At the PBEsol level, a (1 0 1)-oriented surface of Pd<sub>2</sub>AgCu<sub>3</sub> (P4/mmm) (slab thickness = 8.5 Å) shows an E<sub>vac</sub> − E<sub>F</sub> of 4.62 eV.
According to PBEsol, Ti2TaMo2 (R-3m) has a D(E) averaged from about 0.4 eV below to about 0.4 eV above E<sub>F</sub> of 1.125 states/eV per atom.
According to PBEsol+SOC, a thin (110)-oriented layer of GdCu<sub>2</sub>In (with a thickness of about 9 Å) has an E<sub>vac</sub> − E<sub>F</sub> of 3.50 eV.
According to LDA, YTiCu<sub>3</sub>Pd<sub>3</sub> (Pm) has a calculated bandgap energy of 0.00 eV.
According to r2SCAN, a neutral vacancy on the Cs sublattice in CsAgZrF<sub>6</sub> (P312) (vs. pure elements, 54 atoms/cell) has a defect formation enthalpy ΔH<sub>f</sub> of 5.86 eV.
At the SevenNet-l3i5 (machine-learned potential) level, a (1 0 0)-oriented surface of Ti<sub>2</sub>RuB<sub>2</sub> (P4/mbm) (slab thickness = 8.7 Å) shows an E<sub>surf</sub> of 2.74 J/m².
According to r2SCAN, a Ta atom occupying an Al lattice site in CuAlTe<sub>2</sub> (I-42d) (substituted fraction x = 1/8) has a unit cell dimension a of 6.053 Å, a length of lattice vector c of 12.05 Å, a ⟨d<sub>NN</sub>⟩ (dopant site, 4-fold coordination) of 2.714 Å and a per-atom volume change ΔV/V<sub>0</sub> of 0.753 %.
According to HSE06, Y<sub>2</sub>CoAl (P4/mmm) (remark: doubtful: it includes the strain energy of another functional's geometry) has a formation enthalpy of -0.48 eV per atom.
According to HISS, a (10-10)-oriented surface of Ti<sub>6</sub>AuAs<sub>2</sub> (P-62m) (slab thickness = 18.2 Å) has a calculated bandgap energy of 0.00 eV.
At the LDA level, a Sn atom occupying a Ti lattice site in Ti<sub>2</sub>GaN (P6<sub>3</sub>/mmc) (substituted fraction x = 1/16) shows a D(E) averaged from about 0.4 eV below to about 0.4 eV above E<sub>F</sub> of 0.447 states/eV per atom.
According to HISS, a (1 0 0)-oriented surface of Mg<sub>3</sub>Ru (I4/mmm) (slab thickness = 10.2 Å) has a calculated bandgap energy of 0.00 eV.
At the r2SCAN level, the (11-20) surface of BaCoF6 (R-3m) (10.9 Å film) shows an E<sub>surf</sub> of 0.27 J/m².